First-principles data

Cs2NaInBr2Cl4 (space group I4/mmm) / LDA (remark: doubtful: the cell and its end members may not have kept one structure) / ΔH_mix relative to Cs2NaInCl6 (Fm-3m) and Cs2NaInBr6 (Fm-3m): 6.775 meV per atom